We ran r²SCAN on r²SCAN+rVV10 geometries on an unsupported (110) nanosheet comprising 4 cationic layers of orthorhombic Pbcn-ZrO$_{2}$ (indexing cell 5.0 Å × 5.6 Å × 5.2 Å, H$_{2}$O uptake of 2 per 39 Å² per side) (remark: the same calculation in r2SCAN+rVV10 missed its lab check; the Pbcn crystal isn't quite a minimum; the bare film is only metastable; it may have no barrier to the lower form; only metastable) and found that its total-energy change on adsorption per H$_{2}$O added to the pristine slab (negative if stabilizing) is -1.824 eV.

When an unsupported 8-cation-layer (001) slab cleaved from ferroelectric o-Hf$_{0.5}$Zr$_{0.5}$O$_{2}$ (Pca21) (polar axis: c, ordering: alternate Hf/Zr planes, supercell: 1×2, O²⁻ transferred from negative to positive face: 1 per 53 Å²) is calculated with one-shot HSE06 on r²SCAN+rVV10 orbitals and geometries (remark: not checked against measurements; rough, as the bare film leaves this phase), the ΔE per added surface charge pair vs. the bare slab (ΔE < 0 is favorable) is 3.402 eV.

We ran r²SCAN+rVV10 on an unsupported 8-cation-layer (011) slab cleaved from ferroelectric o-HfO$_{2}$ (Pca21) (polar along c, peroxide formed by adding 1 O to each face of the 37 Å² cell) (remark: not checked against measurements; includes the effect of the field from its faces' net charge; the bare film is only metastable; it may have no barrier to the lower form; only metastable) and found that its energy of the peroxide-bearing film minus that of the bare film and the O$_{2}$ consumed, per added O is -0.007 eV.